Calculated properties

Ti2WCu4Al in P21/m, (010) surface, 6.7 Å film by hybrid DFT (HSE06) (remark: doubtful: it includes the strain energy of another functional's geometry) => surface energy γ 1.99 J/m2
ZrF4, nanosheet by DFT (LDA) => E_vac − E_VBM 10.17 eV
Hf2ZnIn in P4/mmm, (110) surface, 8.5 Å film by HISS => density of electronic states g(E) within roughly 0.2 eV on either side of the Fermi level 0.820 states/eV per atom
AlW(101) surface in P4/nmm, t_film = 11.3 Å by SOGGA => density of electronic states g(E) within roughly 0.2 eV on either side of the Fermi level 0.471 states/eV per atom
TbPd2Ge2 in I4/mmm, (100) surface, 4.2 Å film by DFT (r2SCAN) => density of electronic states g(E) within roughly 0.2 eV on either side of the Fermi level 1.008 states/eV per atom, spin polarisation near the Fermi level -39.66 %, maximum local spin moment 5.853 Bohr magnetons
Ni3RuSi4 in R3, neutral Ni on the Si site (next to 5 Ni, 2 Ru and 6 Si), calculated in a cell of 32 atoms by optB86b-vdW => density of electronic states g(E) within roughly 0.4 eV on either side of the Fermi level 0.320 states/eV per atom
MoOCl3 in C2 by HISS (remark: doubtful: the result may have an error that comes from the set-up or the analysis) => maximum local spin moment 0.505 Bohr magnetons
SrI2 in R-3m, nanosheet, 2-layer slab by HISS => calculated minimum vertical band gap 5.738 eV, harmonic mean of the directional hole effective masses 3.847 m0
V2Ba2O7 in P-1, Mo at the vanadium position (5-fold site), 1 in every 8 substituted by DFT (r2SCAN) (remark: doubtful: the cell isn't fully relaxed) => net μ_spin per cell 1 Bohr magnetons, maximum local spin moment 0.371 Bohr magnetons
Al3N2P in Cm, neutral P on the Al site (site 5 of 6), calculated in a cell of 36 atoms by hybrid DFT (HSE06) => calculated largest gap near EF 0.788 eV, calculated energy gap between occupied and unoccupied states 0.000 eV
SrPd2P4, (100) film, about 10 Å thick (on the ordered crystal's own axes), with Sb for the outermost P by DFT (PBEsol) => work function Φ 4.03 eV
IrSnSe4 in C2/m, sheet, 1 layer by v2-sregTM => density of electronic states g(E) within roughly 0.2 eV on either side of the Fermi level 0.820 states/eV per atom
La2PdCuGe2 in P-6m2, (11-20) surface, 8.6 Å film by optB88-vdW => density of electronic states g(E) within roughly 0.2 eV on either side of the Fermi level 0.849 states/eV per atom
Ga4Ag8Sr in C2/m, neutral vacant Ag site (14-fold site), calculated in a cell of 26 atoms by DFT (PBEsol) => density of electronic states g(E) within roughly 0.4 eV on either side of the Fermi level 0.318 states/eV per atom
Ag2SiSe3(010) surface in P21/c, t_film = 3.4 Å by N12 (remark: doubtful: it includes the strain energy of another functional's geometry) => surface energy γ 0.17 J/m2
WMoCr in P4/nmm, (100) surface, 6.1 Å film by DFT (r2SCAN) => avg. NN distance rNN 2.468 Å, geometric slab thickness excluding atomic radii 4.440 Å, closest atom–atom distance 2.332 Å
Ga7Au2Ca3 in C2/m, Sc at the Ca position (16-fold site), 1 in every 9 substituted by DFT (PBEsol) => lattice constant a 9.545 Å, b lattice parameter 5.508 Å, cell length c 9.244 Å, ⟨d⟩ from the doped site to its 16 NNs 3.223 Å, ΔV_atom/V_atom -1.532 %
ScAsS(100) surface in P4/nmm, t_film = 10.9 Å by PET-OMat-S (machine-learned potential) => surface energy γ 0.69 J/m2
Al2AsSb in Pmc21, (010) surface, 7.2 Å film by DFT (PBEsol) => calculated minimum vertical band gap 0.645 eV
Ni4TiZrHfAs2P2 in Pm by DFT (r2SCAN) => average distance between As and its 4 nearest neighbours 2.431 Å, average distance between P and its 4 nearest neighbours 2.298 Å
Sc2Pt2Ga, (100) film, about 8 Å thick (on the ordered crystal's own axes) by DFT (PBEsol) => work function Φ 4.25 eV
Al4InP4As(010) surface in Imm2, t_film = 7.9 Å by hybrid DFT (HSE06) => calculated bandgap energy 1.47 eV
CoGaGe in P4/nmm, Mn substituting for Co, 1 in 8 by MACE-MPA-0 (machine-learned potential) => ΔE_sub 0.34 eV
Zn2Au5(110) surface in C2/c, t_film = 9.1 Å by r2SCAN+SOC => work function Φ 4.83 eV
stannite HgCu2SiTe4 in I-42m, Se at the Te position, 1 in every 16 substituted by DFT (r2SCAN) => lattice constant a 6.134 Å, cell length c 11.76 Å, ⟨d⟩ from the doped site to its 4 NNs 2.510 Å, ΔV_atom/V_atom -1.263 %
NpLi4O5 in I4/m by MACE-MPA-0 (machine-learned potential) => average volume per atom 10.2 Å³ per atom
LaPdAuGe2 in P4/nmm, (100) surface, 6.6 Å film by vdW-DF-cx (remark: doubtful: it includes the strain energy of another functional's geometry) => surface energy γ 1.44 J/m2
AlW2 in P-3m1 by DFT (r2SCAN) => density of electronic states g(E) within roughly 0.2 eV on either side of the Fermi level 0.469 states/eV per atom, average Fermi velocity 6.205 10⁵ m/s
GaCd2LiS4 in I-42m, Bi at the Cd position, 1 in every 8 substituted by TASK => calculated largest gap near EF 2.397 eV, calculated energy gap between occupied and unoccupied states 0.000 eV
ZrCuAl2 in P4/mmm, Zn substituting for Al, 1 in 16 by DFT (r2SCAN) => density of electronic states g(E) within roughly 0.4 eV on either side of the Fermi level 0.401 states/eV per atom
AgLaSi in Cmcm by DFT (PBEsol) => average volume per atom 22.7 Å³ per atom
AgInTe2 in I-42d, Mo substituting for Ag, 10% Mo by vdW-DF-cx (remark: doubtful) => net μ_spin per cell 0.292 Bohr magnetons, maximum local spin moment 0.158 Bohr magnetons